Calculated properties

Task: estimate the r2SCAN with HSE06 band edges result for Cr on Lu's site in scheelite-type LuVO4 (space group I41/a).
Answer: zero-phonon transition energy for electron capture by the q = +1 defect 3.21 eV, E_rel (e⁻ capture at q = +1) 1.10 eV, average phonon energy for electron capture in charge state +1 54 meV, lower bound on the Huang–Rhys factor S for electron capture in charge state +1 20.2, classical barrier height Eb for radiationless electron capture at defect charge +1 1.01 eV and free-to-bound emission peak (radiative electron capture, initial q = +1) 2.11 eV

Task: estimate the r2SCAN+U result for the (211) facet of Ti₄Fe₃CaO₁₂ (space group Im-3, #204) (O termination above O and O, from the bulk band edges).
Answer: E_vac − E_CBM 4.54 eV

Task: estimate the r²SCAN result for the (101) facet of ScSr₂O₃F (space group P4/nmm, #129) (O (out of ScO) termination above Sc (out of ScO) and OF, from the bulk band edges).
Answer: ionisation energy 4.75 eV

Task: estimate the PBE0 result for a Mg–Y defect pair (Mg(Hf)–Y(Hf)) in monoclinic hafnia.
Answer: (0/−1) level relative to the valence band maximum 1.40 eV and (−1/−3) level relative to the valence band maximum 1.99 eV